| formula | space group | system | method | remark | result |
|---|---|---|---|---|---|
| Hf3RhCo2 | P4/mmm, no. 123 | - | r2SCAN | - | electronic density of states near the Fermi level (within about 0.4 eV) 0.558 states/eV per atom; spin polarization ratio near the Fermi energy 44.18 %; largest local magnetic moment (spin contribution) 1.520 Bohr magnetons |
| AgBrCl | - | neutral Cl vacancy (VCl) in a sheet, 36 atoms per supercell | r2SCAN+SOC | - | electronic density of states near the Fermi level (within about 0.4 eV) 0.747 states/eV per atom |
| Au5Sn2Sb2 | C2/m | - | HISS | - | electronic density of states near the Fermi level (within about 0.4 eV) 0.315 states/eV per atom |
| Mn2CoO6 | P-31m, no. 162 | free-standing 2D crystal, 2L | rVV10 | - | energy of cleavage 0.7 J/m^2 |
| B8N3P4As | Pmm2, no. 25 | Ge replacing B (GeB) (site 1 of 6), substituted fraction x = 1/32 | SCAN+rVV10 | doubtful: it includes the strain energy of another functional's geometry | substitutional energy 2.9 eV |
| A15 Nb3Rh | - | Sn replacing Rh (SnRh), substituted fraction x = 1/8 | r2SCAN | - | lattice parameter along the a axis 5.166 Å; mean dopant-site bond length (CN = 12) 2.921 Å; volume change per atom 1.022 % |
| Zr3S2 | Fmmm, no. 69 | - | HSE06 | - | theoretical Eg 0.0 eV |
| LiCu2Ag2Zn4 | Immm | - | PBEsol | - | electronic density of states near the Fermi level (within about 0.4 eV) 0.262 states/eV per atom; energy relative to the composition-weighted average of LiAg4Zn4 and LiCu4Zn4 in their I4/mmm forms 25.74 meV atom⁻¹ |
| LuO2 | C2/m, no. 12 | Ti replacing Lu (TiLu), substituted fraction x = 1/8 | HSE06 | - | theoretical widest band gap in the vicinity of the Fermi level 1.471 eV; theoretical HOMO-LUMO gap 0.000 eV; total magnetic moment per cell 1 Bohr magnetons; largest local magnetic moment (spin contribution) 0.255 Bohr magnetons |
| CaInF6 | Fm-3m | - | r2SCAN-L | doubtful: it includes the strain energy of another functional's geometry | ΔEf -2.7 eV per atom |
| Sc2RuNi | Fm-3m, no. 225 | - | PET-OMat-S (machine-learned potential) | without LO-TO splitting | highest-frequency Γ mode without LO–TO splitting 260 cm⁻¹ |
| Zr4Co(010) surface | Ibam, no. 72 | 18.9 Å thick film | EAM (force field) | - | surface energy γ 1.4 J/m^2 |